splitting of a free, rearranged CHFI2⁺ ion into neutral CFI2 and a singly charged hydrogen cation / ωB97M-V//ωB97X-D3(BJ) (remark: not checked against measurements) / dissociation energy at 0 K 8.18 eV
the gas-phase dissociation SbBr2⁻ → SbBr + Br⁻ / ωB97M-V//ωB97X-D3(BJ) (remark: not checked against measurements; a ground state's spin is unsure) / dissociation energy at 0 K 1.31 eV
the gas-phase dissociation Au(PF3)⁺ → Au + PF3⁺ / ωB97M-V//ωB97X-D3(BJ) (remark: not checked against measurements) / dissociation energy at 0 K 4.90 eV
gas-phase dissociation GeEtCl⁻ → GeCl⁻ + C2H5 / ωB97M-V//ωB97X-D3(BJ) (remark: not checked against measurements) / dissociation energy at 0 K 2.34 eV
gas-phase dissociation [(NbCl5)2]⁻ → NbCl5⁻ + NbCl5 / ωB97M-V//ωB97X-D3(BJ) (remark: not checked against measurements) / dissociation energy at 0 K 1.15 eV
gas-phase dissociation In(allyl)⁺ → In + allyl⁺ / ωB97M-V//ωB97X-D3(BJ) (remark: not checked against measurements) / dissociation energy at 0 K 2.99 eV
splitting of a free, rearranged CBr3I⁺ ion into neutral CBr2I and a singly charged bromine cation / ωB97M-V//ωB97X-D3(BJ) (remark: not checked against measurements; the ion is at best metastable) / dissociation energy at 0 K 4.41 eV
gas-phase elimination of an atomic hydrogen anion from Nb(O)H3⁻ to leave Nb(O)H2 / ωB97M-V//ωB97X-D3(BJ) (remark: not checked against measurements) / dissociation energy at 0 K 3.75 eV
CH3CF3⁺ → CH3⁺ + CF3 (gas phase), parent molecule: 1,1,1-trifluoroethane / ωB97M-V//ωB97X-D3(BJ) (remark: not checked against measurements) / dissociation energy at 0 K 1.92 eV
gas-phase dissociation SnCl4(thf)⁻ (in loosely held pieces) → SnCl3(thf)⁻ (as loosely held pieces) + Cl, thf: tetrahydrofuran / ωB97M-V//ωB97X-D3(BJ) (remark: not checked against measurements) / dissociation energy at 0 K 1.85 eV
gas-phase dissociation HfCp(OH)2⁻ → HfCp(OH) + OH⁻ / ωB97M-V//ωB97X-D3(BJ) (remark: not checked against measurements; spin-contaminated) / dissociation energy at 0 K 3.79 eV
dissociation of rearranged SOI2⁺ into SI2⁺ and O in the gas phase / ωB97M-V//ωB97X-D3(BJ) (remark: not checked against measurements) / dissociation energy at 0 K 3.18 eV
the gas-phase dissociation GaCl(NMe3)⁺ → Ga(NMe3) + Cl⁺ / ωB97M-V//ωB97X-D3(BJ) (remark: not checked against measurements) / dissociation energy at 0 K 10.14 eV
Ir(CO)(NH3)⁺ → CO⁺ + Ir(NH3) (gas phase) / ωB97M-V//ωB97X-D3(BJ) (remark: not checked against measurements) / dissociation energy at 0 K 10.11 eV
gas-phase dissociation VCl3(SMe)⁺ → VCl3 + SMe⁺ / ωB97M-V//ωB97X-D3(BJ) (remark: not checked against measurements) / dissociation energy at 0 K 2.26 eV
gas-phase dissociation RhMe3⁺ → RhMe2⁺ + CH3 / ωB97M-V//ωB97X-D3(BJ) (remark: not checked against measurements; a ground state's spin is unsure) / dissociation energy at 0 K 2.50 eV